Computed values

With DFT (r2SCAN), we obtain for BaSrYSbO6 [F-43m] (remark: signs depend on the cell's orientation) a SHG tensor component d14 of -0.21 pm/V.
Calculations on ZnCaSrSbAs [#36] with DFT (r2SCAN) (remark: signs depend on the cell's orientation) yield a SHG tensor component d33 of 28.1 pm/V, a SHG tensor component d32 of -8.61 pm/V and a SHG tensor component d31 of -1.28 pm/V.
Calculations on 51R-silicon carbide [#160] with DFT (r2SCAN) (remark: signs depend on the cell's orientation) yield a SHG tensor component d33 of 9.17 pm/V, a SHG tensor component d31 of -5.76 pm/V and a SHG tensor component d22 of 0.48 pm/V.
With DFT (r2SCAN), we obtain for WLa2O6 [#31] (remark: signs depend on the cell's orientation) a SHG tensor component d31 of 0.97 pm/V, a SHG tensor component d32 of 0.76 pm/V and a SHG tensor component d33 of 0.08 pm/V.
With DFT (r2SCAN), we obtain for Ag3PSe4 [#31] (remark: signs depend on the cell's orientation) a SHG tensor component d32 of 20.2 pm/V, a SHG tensor component d33 of -10.5 pm/V and a SHG tensor component d31 of 8.64 pm/V.
Calculations on TbBS3 [#33] with DFT (r2SCAN) (remark: signs depend on the cell's orientation) yield a SHG tensor component d32 of 17.4 pm/V, a SHG tensor component d33 of -14.9 pm/V and a SHG tensor component d31 of -4.77 pm/V.
Calculations on carbonyl sulfide (COS) [#160] with DFT (r2SCAN) (remark: signs depend on the cell's orientation) yield a SHG tensor component d31 of 0.63 pm/V, a SHG tensor component d22 of 0.54 pm/V and a SHG tensor component d33 of -0.34 pm/V.
Calculations on selenium dioxide (SeO2) [#9] with DFT (r2SCAN) (remark: signs depend on the cell's orientation) yield a SHG tensor component d11 of 9.42 pm/V, a SHG tensor component d31 of 3.14 pm/V, a SHG tensor component d33 of -1.03 pm/V, a SHG tensor component d12 of -0.84 pm/V, a SHG tensor component d13 of 0.83 pm/V and a SHG tensor component d32 of -0.71 pm/V.